{"formula": "SrTiO3 (perovskite)", "case": "(110) thin film, +3% in-plane biaxial strain, Cc symmetry", "xc": "DFT-PBEsol", "remark": "not checked against measurements", "E(strained) − E(stress-free) [meV per formula unit]": 89.5, "½(σ_11 + σ_22) in the film plane (positive when tensile) [GPa]": 7.5}
{"formula": "TiO2 with a rutile-type crystal structure", "case": "(111) epitaxial film at a biaxial misfit strain of -2%, C2/m phase", "xc": "r2SCAN+rVV10", "remark": "not checked against measurements", "E(strained) − E(stress-free) [meV per formula unit]": 35.8, "½(σ_11 + σ_22) in the film plane (positive when tensile) [GPa]": -9.7}